Formula & Symmetry & Case & Functional & Remark & Result \\
\hline
Zn$_2$HgSnS$_4$ & I-42m & -3% biaxial strain in the (001) plane, other dimensions held & DFT (r2SCAN) & doubtful & average electron effective mass 0.51 m_e \\
Mo$_2$WS$_3$Se$_3$ & Cm & - & mTASK & doubtful & average electron effective mass 0.67 m_e \\
Ni$_3$Nb & P6$_3$/mmc & - & DFT (PBEsol) & - & density of states N(E) averaged over approximately E$_F$ ± 0.2 eV 0.556 states/eV per atom; E − E(P21/m) 12.24 meV atom⁻¹ \\
PbAg$_2$SiO$_4$ & I-4 & at 8 GPa & GW (G₀W₀@PBEsol) & - & theoretical band-gap energy 2.02 eV \\